DFT results

LiHg2InS4 (space group Pmn21) was studied in DFT (PBEsol), where its formation energy equals -0.6 eV/atom.
Within r2SCAN meta-GGA, Ag2SiS3 (space group Cmc21) is found to have a formation energy of -0.5 eV/atom.
Within DFT (PBEsol), AuGeP2 (space group I-42d) is found to have a formation energy of 0.0 eV/atom.
SrPtO3 (space group R-3) was studied in HSE06 hybrid DFT (remark: doubtful: it includes the strain energy of another functional's geometry), where its formation energy equals -1.5 eV/atom.